Simulation summary

According to PET-OMAD-S (machine-learned potential), Ga4CuY5 (P4/mmm) (remark: without LO-TO splitting) has an ω_max(Γ) of 166 cm-1.
According to DFT-PBEsol, PdCo3Fe4 (I41/amd) has a heat of formation of 0.05 eV atom⁻¹.
According to hybrid DFT (HSE06), the neutral P vacancy in orthorhombic PVO4 (Cmcm) (36-atom simulation cell) (remark: not the ground state) has a calculated occupied-unoccupied gap of 0.515 eV, a total spin moment per cell of 7 μ_B and a maximum local spin moment of 1.284 μ_B.
At the DFT (r2SCAN) level, MgHgZn2Se4 (Cm) shows a heat of formation of -0.83 eV atom⁻¹.
At the DFT (r2SCAN) level, a Ni-for-Zn substitution in Zn2SiO4-II (1 of 8 replaced) shows an energy of substitution of 1.73 eV.
According to hybrid DFT (HSE06), a thin film exposing the (110) face of Ag4NiSc5 (slab thickness of about 9 Å, surface indexed in the ordered cell) (remark: doubtful: this k-mesh is coarse for a metal) has an E_vac − EF of 3.48 eV.
According to HSEsol, an isolated sheet of Sn3MgO4 (C2/m) (1-layer) has an electron affinity χ of 2.50 eV.
According to DFT (r2SCAN), La substituting for Ba in Ba2AuGa3Al4 (P-4m2) (1 in 8) has a length of lattice vector a of 4.506 Å, a c lattice constant of 11.01 Å, an average distance from the dopant site to its 16 nearest neighbors of 3.464 Å and a lattice volume change on a per-atom basis of -1.405 %.